{"compound": "CdSc2S4", "space_group": "#227", "method": "r2SCAN shifted to the HSE06 gap", "direct-transition absorption coefficient α(589 nm) [per μm]": 0.88, "ideal solar cell efficiency for a 0.5 μm thick absorber with direct absorption only [%]": 15.7}
{"compound": "Fr2RbInI6", "space_group": "#225", "method": "r2SCAN+rVV10 shifted to the HSE06 gap", "direct-transition absorption coefficient α(589 nm) [per μm]": 0.00, "ideal solar cell efficiency for a 0.5 μm thick absorber with direct absorption only [%]": 5.4}